DFT (PBEsol) run on Ge5Si7C4 (Pm), -1% uniaxial strain along [001] finished: near-Fermi-level density of states (DOS, window half-width ≈ 0.4 eV) = 0.110 states/eV per atom, total energy per atom referenced to zero strain = 0.828 meV per atom, uniaxial stress (+ tensile, − compressive) = -1.590 GPa
DD-r2SCANH run on rhombohedral CsRbBr₂Cl₄ (R3̄m) finished: computed VBM–CBM gap = 5.24 eV
rVV10 run on monoclinic C₈H₄As₂ (P2₁/c), at 4.5 GPa finished: unit-cell parameter a = 4.028 angstrom, b lattice parameter = 8.837 angstrom, unit cell dimension c = 9.841 angstrom, calculated density = 2.568 g/cc, average nearest-neighbor distance = 1.260 angstrom, shortest As–neighbor distance in the first coordination shell = 1.738 angstrom
HSE06 hybrid DFT run on orthorhombic TaTiCo₃Al₃ intermetallic (Pmm2) (remark: doubtful: the cells may be in different spin or electronic states, so their differences needn't come from the stated change) finished: near-Fermi-level density of states (DOS, window half-width ≈ 0.2 eV) = 0.390 states/eV per atom